First-principles data

Eu1 P1 Pd1(11-20) (P6_3/mmc), 4.1 Å film by r²SCAN (remark: doubtful) => density of states N(E) averaged over approximately E_F ± 0.2 eV 1.500 states/eV per atom
Ag1 Pd1 Zr1(11-20) (P6_3/mmc), 9.4 Å film by r²SCAN => density of states N(E) averaged over approximately E_F ± 0.2 eV 0.860 states/eV per atom
Fe9PtPd2 (P-3m1), (0001) surface, 19.1 Å film by r²SCAN => density of states N(E) averaged over approximately E_F ± 0.2 eV 0.987 states/eV per atom, spin polarization around the Fermi energy -76.13 %, largest on-site spin moment 3.089 Bohr magnetons
Al1 La3 Zn2(110) (P4/mmm), 13.0 Å film by r²SCAN => density of states N(E) averaged over approximately E_F ± 0.2 eV 0.792 states/eV per atom
Co1 Si1 Sr1 (P4/nmm) by r²SCAN+rVV10 => density of states N(E) averaged over approximately E_F ± 0.2 eV 0.513 states/eV per atom
BaGa2Ge2 (P-3m1), (11-20) surface, 10.8 Å film by r²SCAN => density of states N(E) averaged over approximately E_F ± 0.2 eV 0.085 states/eV per atom
Mg3Pd2Ag3 (P-62m) by LDA => density of states N(E) averaged over approximately E_F ± 0.2 eV 0.338 states/eV per atom
LaPt2PdSi2 (P-3m1), (10-10) surface, 10.9 Å film by HSE06 => density of states N(E) averaged over approximately E_F ± 0.2 eV 0.358 states/eV per atom
NbMoN (P4/nmm), (110) surface, 8.7 Å film by PBEsol => density of states N(E) averaged over approximately E_F ± 0.2 eV 0.488 states/eV per atom
YTaN2 (R-3m) by HSE06 => density of states N(E) averaged over approximately E_F ± 0.2 eV 0.277 states/eV per atom, ⟨v_F⟩ 7.167 10⁵ m/s
Mo1 Pt5(010) (Cmmm), 17.7 Å film by r²SCAN => density of states N(E) averaged over approximately E_F ± 0.2 eV 1.197 states/eV per atom
Cr1 W1(001) (Imma), 12.8 Å film by HSE06 => density of states N(E) averaged over approximately E_F ± 0.2 eV 0.489 states/eV per atom
Pd (R-3m), (0001) surface, 4.5 Å film by rVV10 => density of states N(E) averaged over approximately E_F ± 0.2 eV 2.384 states/eV per atom
Ni2 Sc1 Ti1 (P4/mmm) by LDA => density of states N(E) averaged over approximately E_F ± 0.2 eV 1.019 states/eV per atom, ⟨v_F⟩ 3.148 10⁵ m/s
Ca1 Ga1 Si1 Zn2(100) (I-4m2), 6.0 Å film by r²SCAN (remark: doubtful) => density of states N(E) averaged over approximately E_F ± 0.2 eV 0.370 states/eV per atom
ZrTa4C5 (I4/mmm), (001) surface, 11.2 Å film by optB88-vdW => density of states N(E) averaged over approximately E_F ± 0.2 eV 0.525 states/eV per atom
Ir3Se2Te4 (C2/m), (100) surface, 9.7 Å film by N12 => density of states N(E) averaged over approximately E_F ± 0.2 eV 0.559 states/eV per atom
Ge5 Y2(100) (Pmmn), 7.8 Å film by r²SCAN+rVV10 (remark: doubtful) => density of states N(E) averaged over approximately E_F ± 0.2 eV 0.292 states/eV per atom
Ge1 Ni3 Si2 Ti3, (10-10) surface slab, about 10 Å thick (on the ordered crystal's own axes), with Sn for the outermost Si by HISS => density of states N(E) averaged over approximately E_F ± 0.2 eV 0.507 states/eV per atom
Cu1 Li2 Sn2 (I4_1/amd) by r²SCAN+SOC => density of states N(E) averaged over approximately E_F ± 0.2 eV 0.254 states/eV per atom
Nb3 Si2(100) (P4/mbm), 6.7 Å film by r²SCAN+SOC => density of states N(E) averaged over approximately E_F ± 0.2 eV 0.979 states/eV per atom
VPt (P4/mmm) by rMGGAC => density of states N(E) averaged over approximately E_F ± 0.2 eV 0.727 states/eV per atom, ⟨v_F⟩ 4.158 10⁵ m/s
Au3 Cu2 In3 Pd1(10-10) (P-62m), 13.2 Å film by BLYP (remark: doubtful) => density of states N(E) averaged over approximately E_F ± 0.2 eV 0.312 states/eV per atom
Mo1 Ta1(110) (I4/mmm), 11.2 Å film by PBEsol => density of states N(E) averaged over approximately E_F ± 0.2 eV 1.059 states/eV per atom
Bi1 In1 Sn1 (P3m1) by LDA => density of states N(E) averaged over approximately E_F ± 0.2 eV 0.541 states/eV per atom, ⟨v_F⟩ 10.67 10⁵ m/s
Ag6 Au1 Zn2, (110) surface slab, about 11 Å thick (on the ordered crystal's own axes) by r²SCAN => density of states N(E) averaged over approximately E_F ± 0.2 eV 0.226 states/eV per atom
Al5 Cu1 Rh4 (P4/mmm) by r²SCAN+SOC => density of states N(E) averaged over approximately E_F ± 0.2 eV 0.227 states/eV per atom
Ge1 Pt1 Si2 Zr2(100) (Pmn2_1), 6.0 Å film by HSEsol => density of states N(E) averaged over approximately E_F ± 0.2 eV 0.397 states/eV per atom
Rh1 Ru4 Sc5(101) (P4/mmm), 9.3 Å film by HISS => density of states N(E) averaged over approximately E_F ± 0.2 eV 0.524 states/eV per atom
Co3 Rh2 Ru2(11-20) (R3m), 3.9 Å film by vdW-DF2 => density of states N(E) averaged over approximately E_F ± 0.2 eV 1.624 states/eV per atom, spin polarization around the Fermi energy -24.58 %, largest on-site spin moment 1.868 Bohr magnetons
Ga1 Rh2 Si1 Y1(100) (P4/nmm), 6.1 Å film by AM05 => density of states N(E) averaged over approximately E_F ± 0.2 eV 0.467 states/eV per atom
V7Mo2 (C2/m), (100) surface, 9.0 Å film by r²SCAN => density of states N(E) averaged over approximately E_F ± 0.2 eV 1.092 states/eV per atom